First-principles data

## La₃PdPtGe₂ (lanthanum palladium platinum germanide) (space group C2/c, #15)
r2SCAN+D3(BJ)+SOC results
mean density of states in a window of roughly ±0.4 eV centred on EF: 0.728 states/eV per atom

## wolframite-type scandium niobate, As incorporated on the Sc sublattice (As(Sc)), on 1 of 4 sublattice sites
DFT-r2SCAN results
ΔE_sub: 7.8 eV

## Nb7Mn6 (space group R-3m)
PET-OMat-S (machine-learned potential) results
stiffness matrix element C44: 47.57 GPa
νH: 0.377
longitudinal wave velocity of the polycrystalline aggregate: 5.286 km/s
S-wave velocity of the polycrystalline material: 2.346 km/s
Debye temperature derived from elastic moduli: 319.6 K

## Zr-Sn compound Zr₂Sn (space group P6₃/mmc, #194), (11-20) face, film thickness 10.0 Å
DFT-r2SCAN results
remark: doubtful
mean density of states in a window of roughly ±0.2 eV centred on EF: 0.654 states/eV per atom